r2SCAN predicts that orthorhombic CuS<sub>2</sub>ScSeSr in Cmcm has a closest Cu–S contact distance of 2.28 Å, a closest Cu–Se contact distance of 2.43 Å, a closest Sc–S contact distance of 2.64 Å and a closest Sr–Se contact distance of 3.06 Å.
r2SCAN gives tetragonal CdRh<sub>2</sub>Ti in P4/mmm a real part of the dielectric constant at a wavelength of 633 nm of 1.3 and an ε″(633 nm) of 24.
r2SCAN predicts that tetragonal As<sub>4</sub>Au<sub>3</sub>CuSr<sub>2</sub> in P-4m2 has a colour parameter L* of 70, an a* of 2, a colour coordinate b* of -2 and a CIE 1976 a,b chroma of 3.
r2SCAN predicts that hexagonal BaGa<sub>2</sub>Pd<sub>3</sub> in P6/mmm has an interband ε<sub>2</sub> at 0.5 eV of 32, an interband ε<sub>2</sub> at 0.75 eV of 29, an interband ε<sub>2</sub> at 1 eV of 23, an interband ε<sub>2</sub> at 1.25 eV of 20, an interband ε<sub>2</sub> at 1.5 eV of 28 and an interband ε<sub>2</sub> at 2 eV of 12.
r2SCAN predicts that monoclinic Al<sub>2</sub>CdS<sub>2</sub>Se<sub>2</sub> in C2 has a size of the S NMR quadrupolar coupling C<sub>Q</sub> of 12.5 MHz and a highest-frequency S NQR line of 6.35 MHz.
r2SCAN predicts that triclinic AuF<sub>6</sub>Pd in P-1 has a hole density-of-states effective mass of 4.7 m₀, an effective density of states for holes at T = 300 K of 2.5e+20 per cm³ and a separation of the two highest valence bands in the VBM spin channel of 0.20 eV.
r2SCAN predicts that LaMgGa2Al2 in P-3m1 has a resistivity–mean free path product along the worst axis of 60.6 ×10⁻¹⁶ Ω m².
r2SCAN+rVV10 predicts that monoclinic As<sub>2</sub>SbSn in Cm has a resistivity–mean free path product along the worst axis of 72.2 ×10⁻¹⁶ Ω m².
r2SCAN predicts that rhombohedral Al<sub>3</sub>Hf<sub>2</sub>Ni in R-3m has a net magnetization of 0.00 μ_B/atom.
r2SCAN predicts that La2Ir7 in R-3m has a colour parameter L* of 84, an a* of -2, a colour coordinate b* of 5 and a CIE 1976 a,b chroma of 5.
r2SCAN gives rhombohedral O<sub>6</sub>PdSr<sub>4</sub> in R-3c a 4d orbital population per Pd atom (occupied states) of 7.9, an occupied Pd 4d band center relative to the valence band maximum of -3.67 eV, a 2p orbital population per O atom (occupied states) of 5.2 and an occupied O 2p band center relative to the valence band maximum of -1.84 eV.
r2SCAN predicts that Nb5Si2Sb in I4/mcm has an interband ε<sub>2</sub> at 0.5 eV of 94, an interband ε<sub>2</sub> at 0.75 eV of 51, an interband ε<sub>2</sub> at 1 eV of 30, an interband ε<sub>2</sub> at 1.25 eV of 26, an interband ε<sub>2</sub> at 1.5 eV of 21 and an interband ε<sub>2</sub> at 2 eV of 18.
r2SCAN gives orthorhombic As<sub>2</sub>HfSe<sub>2</sub>Zr in Imm2 a DOS at E<sub>F</sub> with SOC of 0.12 per eV per atom.
r2SCAN predicts that NbVGe4 in C2/m has a shear modulus G of 117 GPa, a Young's modulus of 278 GPa, a Poisson's ratio of 0.19, a crystallographic density D<sub>x</sub> of 7.80 g cm⁻³, a bulk modulus B of 147 GPa and a universal elastic anisotropy (A<sub>U</sub>) of 0.82.
r2SCAN predicts that Co5RhPt2 in I4mm has a DOS at E<sub>F</sub> of 0.53 per eV per atom.
r2SCAN gives Au3In2Sb in Cmcm a ⟨q<sub>Bader</sub>⟩(Au) of -0.64 e, a ⟨q<sub>Bader</sub>⟩(In) of 0.75 e and a ⟨q<sub>Bader</sub>⟩(Sb) of 0.44 e.
r2SCAN+rVV10 predicts that rhombohedral Cl<sub>8</sub>HgRb<sub>3</sub>Tl<sub>3</sub> in R-3m has an in-plane electron effective mass m*<sub>ab</sub> of 1.3 m₀ and an electron effective mass along c of 1.8 m₀.
r2SCAN+rVV10 gives C12H10F3N3O in P-1 a 2p orbital population per C atom (occupied states) of 2.6, an occupied C 2p band center relative to the valence band maximum of -4.98 eV, a 1s orbital population per H atom (occupied states) of 0.7, an occupied H 1s band center relative to the valence band maximum of -5.54 eV, a 2p orbital population per O atom (occupied states) of 4.7 and an occupied O 2p band center relative to the valence band maximum of -2.78 eV.
r2SCAN gives tetragonal Au<sub>4</sub>Mg<sub>2</sub>Pd in I4/mmm a shear modulus G of 40.2 GPa, a Young's modulus of 108 GPa, a Poisson's ratio of 0.34, a crystallographic density D<sub>x</sub> of 12.3 g cm⁻³, a bulk modulus B of 112 GPa and a universal elastic anisotropy (A<sub>U</sub>) of 0.73.
r2SCAN gives orthorhombic Ca<sub>2</sub>CuGeSi<sub>2</sub> in Fmmm a V<sub>zz</sub>(Cu) of 4.69 ×10²¹ V/m², an asymmetry parameter of the electric field gradient at Cu of 0.28, a size of the Cu NMR quadrupolar coupling C<sub>Q</sub> of 25.0 MHz, a highest-frequency Cu NQR line of 12.6 MHz, a V<sub>zz</sub>(Ge) of 5.52 ×10²¹ V/m² and an asymmetry parameter of the electric field gradient at Ge of 0.14.
r2SCAN predicts that tetragonal CrMnNi<sub>6</sub> in P4/mmm has a net magnetization of 1.11 μ_B/atom.
r2SCAN predicts that monoclinic Al<sub>6</sub>MgO<sub>10</sub> in Cm has a ⟨q<sub>Bader</sub>⟩(Mg) of 1.74 e, a ⟨q<sub>Bader</sub>⟩(Al) of 2.58 e and a ⟨q<sub>Bader</sub>⟩(O) of -1.72 e.
r2SCAN+rVV10 gives hexagonal Mo<sub>6</sub>SrTe<sub>6</sub> in P-6 a d<sub>NN</sub>(Mo–Mo) of 2.62 Å, a closest Mo–Te contact distance of 2.81 Å and a closest Sr–Te contact distance of 3.40 Å.
r2SCAN gives Mg8B5N10I in Imma an electron effective mass along b of 0.38 m₀, an electron effective mass along c of 0.39 m₀ and an effective mass of electrons along the crystallographic a axis of 0.47 m₀.